Computed values

A 2D sheet of gallium monoselenide was studied in PBEsol, where its E_f equals -0.55 eV/atom.

Within PBE, BaAl2SnO6 [P4/mmm] is found to have an E_f of -2.22 eV/atom.